| formula | symmetry | case | functional | remark | transition level above the valence band top at +2% biaxial strain in the (001) plane (0/-1) [eV] |
|---|---|---|---|---|---|
| HfZrO4 | Pc | Al on Zr's site next to W on Hf's site, an ordered alloy, in its lowest form at each charge | HSE06 | the supercell may bias an open shell's anisotropy; its two charges lie on unlike sites or axes; it may have changed its form; a charge isn't stable at this strain; not checked against measurements | 3.643 |